Computed values

formula, system, functional, remark, longest W-F bond length within the adsorbate [Å]
WF₆ on Si-terminated tetragonal WSi₂(112) with 14.5 preadsorbed Si atoms/nm², slab cell with a surface area of 1.24 nm², rev-vdW-DF2, an adsorbed state may be short-lived; the search may have missed a lower arrangement of the layer, 1.89